First-principles data

compound	space group	case	theory	remark	result
Ti3Co3Cu4	P3m1	-	r²SCAN	doubtful: it includes the strain energy of another functional's geometry	formation energy 0.16 eV per atom
trigonal TiNbNi2Zn2	#164	biaxially strained by -1.5% in the (0001) plane	SevenNet-l3i5 (machine-learned potential)	-	energy relative to the unstrained cell 5.109 meV/atom; mean in-plane stress, positive in tension -3.803 GPa